{"compound": "ScY2Mg3", "space_group": "P4/mmm", "method": "PET-OMAD-S (machine-learned potential)", "bulk modulus [GPa]": 43}
{"compound": "Zn3Se2Te", "space_group": "P3m1", "system": "P_Se center (site 1 of 2), sublattice concentration 1/8", "method": "HSE06", "remark": "doubtful: it includes the strain energy of another functional's geometry", "substitution energy [eV]": 2.13}
{"compound": "HfK2H2F4", "space_group": "Amm2", "method": "SevenNet-l3i5 (machine-learned potential)", "formation energy [eV/atom]": -2.34}
{"compound": "Sn2Ca", "space_group": "R-3m", "method": "SevenNet-0 (machine-learned potential)", "remark": "without LO-TO splitting", "highest zone-center phonon frequency [cm-1]": 140}
{"compound": "Lu2HfIn5", "space_group": "Cmmm", "method": "HSE06", "volume [Å³/atom]": 23.7}
{"compound": "MgMn2Rh3", "space_group": "P4/mmm", "system": "(101) surface, 11.4 Å film", "method": "r²SCAN", "mean distance to the nearest neighbour [Å]": 2.575, "distance between the film's outermost nuclei [Å]": 10.38, "shortest distance between two atoms [Å]": 2.462}
{"compound": "ZnK2Po2", "space_group": "Ibam", "system": "neutral V_Zn center, 30-atom supercell, referenced to the pure elements", "method": "LDA", "remark": "doubtful: it includes the strain energy of another functional's geometry", "formation energy [eV]": 1.83}
{"compound": "β′-MoO3", "system": "Zr_Mo center (site 2 of 2), sublattice concentration 1/8", "method": "PBEsol", "remark": "doubtful", "substitution energy [eV]": -0.01}
{"compound": "BiF3", "space_group": "Cmcm", "system": "(110) surface plane, slab thickness = 13.7 Å", "method": "r2SCAN+D4+SOC", "ionization energy [eV]": 7.79}
{"compound": "SnAu8", "space_group": "I4/mmm", "system": "Al_Sn center, sublattice concentration 1/8", "method": "WC", "density of states within about 0.4 eV of the Fermi level [states/eV per atom]": 0.303}
{"compound": "TaHf2S3Se3", "system": "vanadium incorporated on the tantalum sublattice in a sheet, x_V = 25%", "method": "HSE06", "work function [eV]": 5.13}
{"compound": "HgMnK2Cl6", "space_group": "P-1", "system": "(110) surface plane, slab thickness = 10.8 Å", "method": "r²SCAN", "remark": "not the ground state", "largest spin moment on one atom [μB]": 4.478}